Simulation summary

bare, distorted (100) surface of cubic TaN, surface Ta atom (bonded to H and 5 N; 0.5 Å below the adsorbate-free surface's top heavy atom) beside reacted HI (split into I (on Ta) and H (on Ta)), surface coverage 0.65 nm⁻² / PBEsol ΔSCF on r2SCAN+rVV10 geometries (remark: its lab check passed, but had no case like this; the thin slab distorts; the surface is metastable, as it has a lower form; the slab is probably too thin, so it may be 0.4 eV off; other products may be lower) / Ta 4f7/2 binding energy shift relative to the substrate peak -0.31 eV
amorphous Ta2O5 with 4.7 OH groups/nm², surface Ta atom (bonded to 5 O, and to O of the adsorbate; 1.9 Å below the adsorbate-free surface's top heavy atom) beside intact adsorbed MoO2Cl2, surface coverage 0.79 nm⁻² / r2SCAN ΔSCF on r2SCAN+rVV10 geometries (remark: its lab check passed, but had no case like this; one small patch, and a learned potential made the glass; the surface is metastable, as it has a lower form; less sure for a transition metal in a compound) / Ta 4f7/2 binding energy shift relative to the substrate peak -0.02 eV / ΔBE_initial(Ta 4f7/2) vs. substrate peak -0.13 eV / ΔBE_final(Ta 4f7/2) vs. substrate peak 0.11 eV
(0001)-oriented α-Al2O3 with its surface hydroxylated to 15.3 bridging OH per nm², Ta atom (in Br5Ta; bonded to 5 Br, and to O of the surface) of reacted TaBr5 (turned into Br5HOTa (with OH from the slab, with no bond to the surface)), surface coverage 0.73 nm⁻² / HSE06 ΔSCF on r2SCAN+rVV10 geometries (remark: not checked against measurements; other products may be lower; less sure, as electrons probably drifted into a level that the hole pulls down; less sure for a transition metal in a compound) / Ta 4f7/2 chemical shift referenced to the tantalum atom bonded to 5 Br in the free TaBr5 molecule -2.47 eV
(0001) surface of β-Si3N4 with OH and NH coverages of 6.0 and 6.0 nm⁻², Ta atom (in C10H31N5Ta, which has no bond to the surface; bonded to 5 N) of reacted Ta(NMe2)5 (turned into C10H31N5Ta (with H from the slab, with no bond to the surface)), surface coverage 0.67 nm⁻² / r2SCAN ΔSCF on r2SCAN+rVV10 geometries (remark: not checked against measurements; the surface is metastable, as it has a lower form; other products may be lower; less sure for a transition metal in a compound) / core-level shift ΔE_B of Ta 4f7/2 referenced to Ta bonded to 5 N in isolated PDMAT molecules 1.59 eV / initial-state part of the Ta 4f7/2 shift (relative to Ta bonded to 5 N in gaseous Ta(NMe2)5) 2.18 eV / final-state (screening) part of the Ta 4f7/2 shift (relative to Ta bonded to 5 N in gaseous Ta(NMe2)5) -0.59 eV
hydroxylated monoclinic ZrO2(001) surface (7.5 bridging OH/nm²), Ta atom (in C8H24N4Ta; bonded to 4 N, and to 2 O of the surface) of the adsorbed product of the step O-H* + Ta(NMe2)5 → O-Ta(NMe2)4* + HNMe2, surface coverage 0.93 nm⁻² / PBEsol ΔSCF on r2SCAN+rVV10 geometries (remark: not checked against measurements; the product may have lower forms; less sure for a transition metal in a compound) / core-level shift ΔE_B of Ta 4f7/2 referenced to Ta bonded to 5 N in isolated PDMAT molecules 0.68 eV
pristine W(110), Ta atom (in C8H24N4Ta; bonded to 4 N, and to W of the surface) of the adsorbed product of the step Ta(NMe2)5 → Ta(NMe2)4* + NMe2*, surface coverage 0.88 nm⁻² / r2SCAN ΔSCF on r2SCAN+rVV10 geometries (remark: not checked against measurements; the product may have lower forms; less sure for a transition metal in a compound) / core-level Ta 4f7/2 binding-energy shift (relative to Ta bonded to 5 N in gaseous Ta(NMe2)5, after adding the adsorbate-free surface's work function) -0.56 eV / initial-state part of the Ta 4f7/2 shift (relative to Ta bonded to 5 N in gaseous Ta(NMe2)5, after adding the adsorbate-free surface's work function) 1.93 eV / final-state (screening) part of the Ta 4f7/2 shift (relative to Ta bonded to 5 N in gaseous Ta(NMe2)5, after adding the adsorbate-free surface's work function) -2.49 eV
hydroxylated wurtzite ZnO(10-10) bearing terminal OH, bridging OH and H2O at 3.0, 3.0 and 3.0 per nm² respectively, Ta atom (in C8H24N4Ta; bonded to 4 N, and to O of the surface) of the adsorbed product of the step O-H* + Ta(NMe2)5 → O-Ta(NMe2)4* + HNMe2, surface coverage 0.75 nm⁻² / PBEsol ΔSCF on r2SCAN+rVV10 geometries (remark: not checked against measurements; the product may have lower forms; less sure for a transition metal in a compound) / core-level shift ΔE_B of Ta 4f7/2 referenced to Ta bonded to 5 N in isolated PDMAT molecules -0.42 eV